Computed values

non-crystalline In–Ga–Zn oxide with [In]:[Ga]:[Zn] = 3:1:1, O atom (bonded to 4 In; 3.54 Å from the defect) at an O vacancy (charge 0; the missing O was bonded to 4 In; nearest metals In at 1.8 Å, In at 2.1 Å, In at 2.4 Å, In at 2.6 Å and In at 3.8 Å) by HSE06 on r2SCAN geometries (remark: such values missed their lab check; a learned potential made the glass) -> ¹⁷O QCC (C_Q) -1.93 MHz
amorphous Ga2O3 (a-Ga2O3), O atom (bonded to 3 Ga; 2.59 Å from the defect) (the higher in coupling of 2 such) at an O vacancy holding one H (charge -1; as H on metal; the missing O was bonded to 3 Ga; nearest metals Ga at 1.9 Å, Ga at 2.0 Å, Ga at 2.2 Å, Ga at 3.0 Å and Ga at 3.2 Å) by HSE06 on r2SCAN geometries (remark: such values missed their lab check; a learned potential made the glass; metals trap two of the electrons) -> ¹⁷O QCC (C_Q) 5.63 MHz
In-Zn-O in the amorphous phase (In:Zn at. ratio 2:1), O atom (bonded to 2 In and 1 Zn; 2.61 Å from the defect) at interstitial H (charge -1; as H on metal; nearest metals Zn at 1.7 Å, In at 2.0 Å, Zn at 2.5 Å, In at 3.1 Å and In at 3.3 Å) by LAK on r2SCAN geometries (remark: such values missed their lab check; a learned potential made the glass; usually not the lowest form at this charge; includes a lasting rearrangement of the glass; the sign means little, as η is near 1) -> ¹⁷O QCC (C_Q) 2.80 MHz
In-Ga-O in the amorphous phase (In:Ga at. ratio 1:1), O atom (bonded to 3 In; 3.95 Å from the defect) at an O vacancy holding one H (charge -1; as H on metal; the missing O was bonded to 4 In; nearest metals In at 2.0 Å, In at 2.1 Å, In at 2.3 Å, In at 2.4 Å and In at 3.8 Å) by HSE06 on r2SCAN geometries (remark: such values missed their lab check; a learned potential made the glass; it may ionize in a larger cell; metals trap two of the electrons, and in HSE06 such forms are almost never as stable as charge +1) -> ¹⁷O QCC (C_Q) 5.33 MHz
non-crystalline In–Ga–Zn oxide with [In]:[Ga]:[Zn] = 3:2:1, O atom (bonded to 1 In and 2 Ga; 3.07 Å from the defect) at an O vacancy holding two H (charge +2; as one H on metal and a hydroxyl; the missing O was bonded to 2 In, 1 Ga and 1 Zn; nearest metals Zn at 1.8 Å, Ga at 1.9 Å, In at 2.8 Å, In at 2.8 Å and In at 3.2 Å) by r2SCAN (remark: such values missed their lab check; a learned potential made the glass) -> ¹⁷O QCC (C_Q) 6.31 MHz, quadrupolar asymmetry 0.59
In-Ga-O in the amorphous phase (In:Ga at. ratio 2:1), O atom (bonded to 3 In at 2.04 to 2.09 Å), defect-free, melt-quenched sample 8 by r2SCAN (remark: such values missed their lab check; a learned potential made the glass) -> ¹⁷O QCC (C_Q) 5.26 MHz, quadrupolar asymmetry 0.49
Ga-Zn-O in the amorphous phase (Ga:Zn at. ratio 2:1), O atom (bonded to 2 Ga and 1 Zn; 2.91 Å from the defect) at an O vacancy (charge +2; the missing O was bonded to 3 Ga; nearest metals Ga at 1.7 Å, Ga at 1.9 Å, Ga at 2.5 Å, Ga at 3.3 Å and Zn at 3.3 Å) by HSE06 on r2SCAN geometries (remark: such values missed their lab check; a learned potential made the glass; includes a lasting rearrangement of the glass) -> ¹⁷O QCC (C_Q) 5.91 MHz
non-crystalline In–Ga–Zn oxide with [In]:[Ga]:[Zn] = 2:3:1, O atom (bonded to 1 In and 3 Ga; 3.83 Å from the defect) at interstitial H (charge -1; as H on metal; nearest metals Ga at 1.5 Å, Ga at 2.5 Å, Ga at 2.7 Å, In at 2.9 Å and In at 3.2 Å) by LAK on r2SCAN geometries (remark: such values missed their lab check; a learned potential made the glass; usually not the lowest form at this charge) -> ¹⁷O QCC (C_Q) 4.35 MHz
In-Ga-O in the amorphous phase (In:Ga at. ratio 1:5), O atom (bonded to 3 Ga at 1.88 to 2.01 Å), defect-free, melt-quenched sample 3 by HSE06 on r2SCAN geometries (remark: such values missed their lab check; a learned potential made the glass) -> ¹⁷O QCC (C_Q) 4.01 MHz
amorphous In-Zn oxide (In:Zn = 1:5), O atom (bonded to 4 Zn; 3.36 Å from the defect) at an O vacancy with one H 2.2 Å away (charge -1; as H on metal; the missing O was bonded to 4 Zn; the metals nearest to the vacant site are Zn at 1.6 Å, Zn at 1.6 Å, Zn at 1.9 Å, Zn at 2.3 Å and Zn at 3.4 Å) by HSE06 on r2SCAN geometries (remark: such values missed their lab check; a learned potential made the glass; it may ionize in a larger cell; metals trap two of the electrons, and in HSE06 such forms are almost never as stable as charge +1) -> ¹⁷O QCC (C_Q) -1.68 MHz
amorphous In-Ga-Zn oxide (In:Ga:Zn = 1:2:1), O atom (bonded to 2 Ga and 1 Zn; 2.99 Å from the defect) at an O vacancy holding one H (charge +1; as H on metal; the missing O was bonded to 1 In and 2 Ga; nearest metals Ga at 1.8 Å, Ga at 2.2 Å, In at 3.3 Å, In at 3.4 Å and Ga at 3.5 Å) by r2SCAN (remark: such values missed their lab check; a learned potential made the glass) -> ¹⁷O QCC (C_Q) 3.97 MHz, quadrupolar asymmetry 0.46
non-crystalline In–Ga–Zn oxide with [In]:[Ga]:[Zn] = 5:1:3, O atom (bonded to 2 In and 2 Zn; 2.55 Å from the defect) at interstitial H (charge -1; as H on metal; nearest metals In at 1.8 Å, In at 1.9 Å, Zn at 2.8 Å, Ga at 2.9 Å and Zn at 3.2 Å) by HSE06 on r2SCAN geometries (remark: such values missed their lab check; a learned potential made the glass; usually not the lowest form at this charge) -> ¹⁷O QCC (C_Q) -0.96 MHz
non-crystalline In–Ga–Zn oxide with [In]:[Ga]:[Zn] = 1:3:6, O atom (bonded to 1 In, 1 Ga and 1 Zn; 3.67 Å from the defect) at an O vacancy (charge +2; the missing O was bonded to 3 In and 1 Zn; nearest metals Zn at 2.4 Å, In at 2.4 Å, In at 2.5 Å, In at 2.7 Å and In at 2.9 Å) by LAK on r2SCAN geometries (remark: such values missed their lab check; a learned potential made the glass; includes a lasting rearrangement of the glass) -> ¹⁷O QCC (C_Q) 4.60 MHz
In-Zn-O in the amorphous phase (In:Zn at. ratio 1:2), O atom (bonded to 1 In and 3 Zn; 3.41 Å from the defect) at an O vacancy (charge +2; the missing O was bonded to 2 In and 2 Zn; nearest metals Zn at 2.2 Å, In at 2.5 Å, In at 2.6 Å, Zn at 2.7 Å and Zn at 3.1 Å) by r2SCAN (remark: such values missed their lab check; a learned potential made the glass) -> ¹⁷O QCC (C_Q) -1.14 MHz, quadrupolar asymmetry 0.78
In-Zn-O in the amorphous phase (In:Zn at. ratio 1:1), O atom (bonded to 1 In and 2 Zn; 3.33 Å from the defect) at an O vacancy with one H 2.0 Å away (charge -1; as H on metal; the missing O was bonded to 1 In and 3 Zn; the metals nearest to the vacant site are In at 1.6 Å, Zn at 1.9 Å, Zn at 2.1 Å, Zn at 2.6 Å and Zn at 3.3 Å) by HSE06 on r2SCAN geometries (remark: such values missed their lab check; a learned potential made the glass; it may ionize in a larger cell; metals trap two of the electrons, and in HSE06 such forms are almost never as stable as charge +1) -> ¹⁷O QCC (C_Q) 3.87 MHz
Ga-Zn-O in the amorphous phase (Ga:Zn at. ratio 1:5), O atom (bonded to 4 Zn; 2.93 Å from the defect) at interstitial H (charge -1; as a hydroxyl; nearest metals Zn at 2.4 Å, Zn at 2.5 Å, Zn at 2.5 Å, Zn at 2.8 Å and Zn at 3.1 Å) by HSE06 on r2SCAN geometries (remark: such values missed their lab check; a learned potential made the glass; it may ionize in a larger cell; metals trap two of the electrons, and in HSE06 such forms are almost never as stable as charge +1) -> ¹⁷O QCC (C_Q) 2.24 MHz
non-crystalline In–Ga–Zn oxide with [In]:[Ga]:[Zn] = 2:1:3, O atom (bonded to 1 In and 4 Zn at 1.96 to 2.31 Å), defect-free, melt-quenched sample 6 by HSE06 on r2SCAN geometries (remark: such values missed their lab check; a learned potential made the glass; the sign means little, as η is near 1) -> ¹⁷O QCC (C_Q) -1.51 MHz
amorphous In-Ga oxide (In:Ga = 1:2), O atom (bonded to 1 In and 2 Ga at 1.78 to 2.25 Å), defect-free, quenched sample 4 by HSE06 on r2SCAN geometries (remark: such values missed their lab check; a learned potential made the glass) -> ¹⁷O QCC (C_Q) 4.92 MHz
amorphous InGaZnO4 (a-InGaZnO4), O atom (bonded to 1 In, 1 Ga and 1 Zn; 2.87 Å from the defect) at an O vacancy with one H 3.5 Å away (charge -1; as H on metal; the missing O was bonded to 3 In and 1 Ga; the metals nearest to the vacant site are In at 1.6 Å, In at 1.8 Å, In at 2.2 Å, Zn at 3.5 Å and Ga at 3.6 Å) by r2SCAN (remark: such values missed their lab check; a learned potential made the glass; metals trap two of the electrons, and in HSE06 such forms are almost never as stable as charge +1) -> ¹⁷O QCC (C_Q) 3.89 MHz, quadrupolar asymmetry 0.20
Ga-Zn-O in the amorphous phase (Ga:Zn at. ratio 5:1), O atom (bonded to 3 Ga; 2.72 Å from the defect) at an O vacancy holding one H (charge +1; as H on metal; the missing O was bonded to 2 Ga and 1 Zn; nearest metals Ga at 1.6 Å, Zn at 2.3 Å, Ga at 2.8 Å, Ga at 2.8 Å and Ga at 3.2 Å) by LAK on r2SCAN geometries (remark: such values missed their lab check; a learned potential made the glass) -> ¹⁷O QCC (C_Q) 5.95 MHz
non-crystalline In–Ga–Zn oxide with [In]:[Ga]:[Zn] = 1:1:2, O atom (bonded to 1 Ga and 3 Zn; 3.04 Å from the defect) at interstitial H (charge +1; as a hydroxyl; nearest metals Ga at 2.5 Å, Zn at 2.6 Å, Ga at 2.7 Å, In at 2.7 Å and In at 2.8 Å) by LAK on r2SCAN geometries (remark: such values missed their lab check; a learned potential made the glass; includes a lasting rearrangement of the glass; the sign means little, as η is near 1) -> ¹⁷O QCC (C_Q) 3.20 MHz
non-crystalline In–Ga–Zn oxide with [In]:[Ga]:[Zn] = 10:1:1, O atom (bonded to 1 In, 1 Ga and 1 Zn; to 2 In, 1 Ga and 1 Zn without the defect; 3.60 Å from the defect) at an O vacancy holding one H (charge +1; as H on metal; the missing O was bonded to 2 In and 1 Ga; nearest metals Ga at 2.0 Å, In at 2.3 Å, In at 2.7 Å, Zn at 3.7 Å and Ga at 3.8 Å) by r2SCAN (remark: such values missed their lab check; a learned potential made the glass) -> ¹⁷O QCC (C_Q) 4.86 MHz, quadrupolar asymmetry 0.39
amorphous In2O3 (a-In2O3), O atom (bonded to 4 In; 3.07 Å from the defect) at interstitial H (charge -1; as a hydroxyl; nearest metals In at 2.3 Å, In at 2.6 Å, In at 2.7 Å, In at 2.9 Å and In at 3.0 Å) by r2SCAN (remark: such values missed their lab check; a learned potential made the glass; metals trap two of the electrons, and in HSE06 such forms are almost never as stable as charge +1; includes a lasting rearrangement of the glass) -> ¹⁷O QCC (C_Q) 1.54 MHz, quadrupolar asymmetry 0.36
Ga-Zn-O in the amorphous phase (Ga:Zn at. ratio 1:2), O atom (bonded to 2 Ga and 2 Zn at 1.84 to 2.30 Å), defect-free, melt-quenched sample 6 by r2SCAN (remark: such values missed their lab check; a learned potential made the glass) -> ¹⁷O QCC (C_Q) 2.96 MHz, quadrupolar asymmetry 0.80
non-crystalline In–Ga–Zn oxide with [In]:[Ga]:[Zn] = 1:4:1, O atom (bonded to 1 In, 2 Ga and 1 Zn; 2.96 Å from the defect) at an O vacancy holding one H (charge +1; as H on metal; the missing O was bonded to 1 In and 2 Ga; nearest metals Ga at 1.8 Å, Ga at 1.9 Å, In at 2.4 Å, Ga at 3.2 Å and Ga at 3.5 Å) by LAK on r2SCAN geometries (remark: such values missed their lab check; a learned potential made the glass) -> ¹⁷O QCC (C_Q) -4.19 MHz
non-crystalline In–Ga–Zn oxide with [In]:[Ga]:[Zn] = 1:3:2, O atom (bonded to 2 Ga and 1 Zn; 3.74 Å from the defect) at interstitial H (charge -1; as a hydroxyl; nearest metals Zn at 2.3 Å, Zn at 2.4 Å, Ga at 2.6 Å, In at 2.6 Å and In at 3.0 Å) by HSE06 on r2SCAN geometries (remark: such values missed their lab check; a learned potential made the glass; metals trap two of the electrons, and in HSE06 such forms are almost never as stable as charge +1) -> ¹⁷O QCC (C_Q) 5.71 MHz
non-crystalline In–Ga–Zn oxide with [In]:[Ga]:[Zn] = 2:1:1, O atom (bonded to 2 In and 2 Zn; 3.98 Å from the defect) at interstitial H (charge -1; as a hydroxyl; nearest metals Ga at 2.4 Å, In at 2.5 Å, Ga at 2.7 Å, Zn at 2.7 Å and In at 2.7 Å) by LAK on r2SCAN geometries (remark: such values missed their lab check; a learned potential made the glass; metals trap two of the electrons, and in HSE06 such forms are almost never as stable as charge +1; includes a lasting rearrangement of the glass) -> ¹⁷O QCC (C_Q) -1.75 MHz
non-crystalline In–Ga–Zn oxide with [In]:[Ga]:[Zn] = 4:1:1, O atom (bonded to 3 In at 2.04 to 2.18 Å), defect-free, melt-quenched sample 6 by r2SCAN (remark: such values missed their lab check; a learned potential made the glass) -> ¹⁷O QCC (C_Q) 5.78 MHz, quadrupolar asymmetry 0.27
In-Zn-O in the amorphous phase (In:Zn at. ratio 5:1), O atom (bonded to 3 In and 1 Zn; 3.84 Å from the defect) at an O vacancy holding one H (charge -1; as H on metal; the missing O was bonded to 4 In; nearest metals In at 1.9 Å, In at 2.0 Å, In at 2.3 Å, In at 2.9 Å and Zn at 3.7 Å) by r2SCAN (remark: such values missed their lab check; a learned potential made the glass; it may ionize in a larger cell; metals trap two of the electrons, and in HSE06 such forms are almost never as stable as charge +1) -> ¹⁷O QCC (C_Q) -1.46 MHz, quadrupolar asymmetry 0.07
non-crystalline In–Ga–Zn oxide with [In]:[Ga]:[Zn] = 3:1:2, O atom (bonded to 1 In and 3 Zn; 3.51 Å from the defect) at interstitial H (charge +1; as a hydroxyl; nearest metals Zn at 2.4 Å, In at 2.5 Å, Zn at 2.7 Å, In at 2.8 Å and Ga at 2.8 Å) by LAK on r2SCAN geometries (remark: such values missed their lab check; a learned potential made the glass) -> ¹⁷O QCC (C_Q) 2.50 MHz